scalar-relativistic r2SCAN predicts that a free pair of neutral magnesium and ruthenium atoms (minimum-energy electronic state among those found) has an energy of the second-lowest electron configuration found relative to the lowest at r = 0.2 Å of 0.30 eV, an energy of the second-lowest electron configuration found relative to the lowest at r = 0.25 Å of 0.24 eV, an energy of the second-lowest electron configuration found relative to the lowest at r = 0.3 Å of 0.08 eV, an energy of the second-lowest electron configuration found relative to the lowest at r = 0.35 Å of 0.12 eV, an energy of the second-lowest electron configuration found relative to the lowest at r = 0.4 Å of 0.42 eV and an energy of the second-lowest electron configuration found relative to the lowest at r = 0.6 Å of 0.73 eV. transition-state theory on r2SCAN+rVV10 predicts that the reaction Si-H + HF → Si-F + H2 of one molecule with one Si-H bond in hydrogenated amorphous silicon carbonitride (SiCN:H) with 39% H (modelled as Si36N22C28H54) (at one 1.5 Å bond picked as typical, with the attacked Si bonded to 1 H, 1 N and 2 C, and the leaving H to 1 Si) (remark: not checked against measurements; the glass is a bond-switching model; no tunnelling or back reaction) has a log10 of the frequency factor in s⁻¹ at 900 °C, zero-point term included of 13.3. r2SCAN + T-matrix and Boltzmann transport predicts that P_B in zinc blende BAs ([defect] = 1×10²⁰ cm⁻³, q = +2, ignoring scattering from mobile carriers) (remark: this method missed its lab check on dopants that give free carriers) has a phonon thermal conductivity at 300 K with mean free paths limited to 20 nm by boundary scattering of 21.2 W m-1 K-1, a phonon thermal conductivity at 300 K with mean free paths limited to 100 nm by boundary scattering of 68.7 W m-1 K-1 and a phonon thermal conductivity at 300 K with mean free paths limited to 1000 nm by boundary scattering of 179 W m-1 K-1. DFT-r2SCAN gives Lu-substituted wurtzite AlN (8.33% cation-site substitution) ((0001) film biaxially strained by +3%, one Al₄₄Lu₄N₄₈ SQS, P reversal in 48 f.u., lowest path found, path unconstrained) (remark: not checked against measurements) an energy barrier for polarization reversal of 63.9 meV per formula unit. r2SCAN+rVV10 gives an unsupported (100) nanosheet comprising 7 cationic layers of orthorhombic Pca21-Hf₀.₅Zr₀.₅O₂ (c-axis polarization, alternating hafnium and zirconium planes, uncovered surfaces) (remark: not checked against measurements; the k-mesh can miss a band edge) an ionization potential of the positively poled surface of 7.34 eV, an ionization energy of the negative polar surface of 7.59 eV, an EA (positive polar face) of 3.51 eV, an electron affinity χ of the negatively poled surface of 3.76 eV and a calculated VBM–CBM gap (counting any surface states) of 3.8 eV. ωB97M-V/SMD//B3LYP-D4 predicts that the second intermediate in the aqueous cleavage of the Si-N bond of SiH(OH)2-NHSiH3 (a cluster model of silicon nitride) by OH⁻ (3 further explicit waters, etchant at 1 mol/L, associative path; at this point: adduct) has a Si–N(leaving group) Wiberg bond index of 0.34, an IAO partial charge of the central Si of 1.62 e and an IAO-derived partial atomic charge on the N being displaced of -0.96 e. DD-PBE0 on r2SCAN+rVV10 geometries gives a (110)-stacked superlattice of MgO and BeO, both in the sodium chloride structure (bilayer period of 4 + 2 cation planes, mechanically free, symmetry P21) (remark: not checked against measurements) a calculated VBM–CBM gap of 8.2 eV. r2SCAN+rVV10 gives a Si dangling bond (backed by three Si, a centre of the Pb family) near the interface of SiO₂ layer on Si(001) (model no. 2) (1.2 Å into the Si from interface 2, total charge 0, reaction: Si-H + H2O → Si-OH + H2) (remark: one path at one site in one model; a route with other bond changes is lower; not checked against measurements) an E_TS − [E(neutral passivated site) + E(H₂O, gas)] of 1.93 eV. r2SCAN+rVV10 gives an unsupported (011) nanosheet comprising 8 cationic layers of orthorhombic Pca21-HfO₂ ([001] polar axis, 1×2 in-plane cell, 1 F⁻ per 74 Å² cell added to the positive side, each paired with one F replacing O on the negative side) (remark: not checked against measurements) a polar displacement at the film center normalized to the bulk value (along the bulk polar direction) of 60 %, a size of the in-plane polar shift between the cation and anion sublattices in the middle of the film of 0.108 Å and a polar displacement Δz (cation minus anion) in the central layers of the slab, toward the positive surface of 0.138 Å. r2SCAN+rVV10 gives a full inhibitor layer of dichlorodimethylsilane (bound by SiMe2Cl2 + H* → SiC2H6Cl* + HCl) on a-SiO₂ (4.1 OH/nm²) (in-plane cell area 1.45 nm², areal density of 2.8 molecules/nm²) (remark: one patch of a glass that a learned potential made; the slab has a lower form; this layer may not form) a highest occupied Kohn-Sham eigenvalue of the slab, measured from the vacuum level of -7.09 eV and a conduction band minimum of the slab relative to vacuum of -1.19 eV. optB88-vdW//rev-vdW-DF2 gives conversion of the ring species cyclo[CH(O)CHCHCHCHCH]* to cyclo[CCHCH(O)CHCHCH]* with release of H* onto Rh(211) (remark: the same calculation in rev-vdW-DF2 missed its lab check) a reaction barrier measured from the adsorbed reactant of 0.94 eV. transition-state theory on r2SCAN+rVV10 gives the reaction N-H* + Hf(MeCp)2Me(OMe) → N-Hf(MeCp)2(OMe)* + CH4 (Hf(MeCp)2Me(OMe) = methoxo(methyl)bis(methylcyclopentadienyl)hafnium) at a full inhibitor layer of acetylacetone (enol) (bound by Hacac + NH2* → C5H7O2* + NH3; 3.4 per nm²) on amorphous Si3N4 with 4.3 NH2 and 4.3 NH per nm² (1.16 nm² cell, gas at 10 Pa) (remark: not checked against measurements; from a constrained structure, not a true saddle; its edge-sharing tetrahedra may be unusually reactive; one patch of a glass that a learned potential made; the slab has a lower form; with estimated vibrations) a log10 of the pre-exponential factor for the reaction from the adsorbed state in s⁻¹ at 250 °C of 10.2 and a log k (base 10, k in s⁻¹) for the surface reaction from the adsorbed state at 250 °C of -64.2. r2SCAN+rVV10 gives layered hexagonal (held flat) AlN with Ge on 12.5% of the cation sites and compensating vacancies on 4.17% of the cation sites (stress-free, one quasi-random Al40Ge6N48 cell) a cell volume normalized per cation site of 19.58 Å3 and a c/a ratio of 1.273. CCSD(T)//PBE0-D3(BJ) predicts that the gas-phase reaction ZnF2 + H2O → ZnF(OH) + HF (remark: not checked against measurements) has a reaction enthalpy at 298 K of 19.6 kJ/mol. RPBE//rev-vdW-DF2 predicts that the reaction Mo((CH3)3CN)2(N(CH3)2)2* → Mo((CH3)3CN)2(CH3NCH2)(N(CH3)2)* + H* on Mo(321) (remark: only an estimate, as no saddle converged; further bonds break past the saddle) has a reaction barrier measured from the adsorbed reactant of 0.91 eV and an apparent activation barrier, referenced to the gas-phase reactant of 0.16 eV. RPBE + transition-state theory with a kT/h prefactor gives a regular Si-O bond near the interface of SiO2 on the polar faces of GaN (1.3 Å into the amorphous SiO2 from interface 1, the Ga face, (0001), of GaN against SiO2, total charge 0, reaction: among the atoms of Si-O + H2, a step that breaks Ga-O and H-H and forms Ga-H and O-H) (remark: one path at one site in one model; a more direct path may be much lower; not checked against measurements) a base-10 logarithm of the zero-point-corrected forward rate in s⁻¹ at 125 °C of -18.8, a base-10 logarithm of the zero-point-corrected forward rate in s⁻¹ at 400 °C of -5.6, a base-10 logarithm of the reverse rate constant (s⁻¹) including zero-point energy at 125 °C of -15.3 and a base-10 logarithm of the reverse rate constant (s⁻¹) including zero-point energy at 400 °C of -3.5.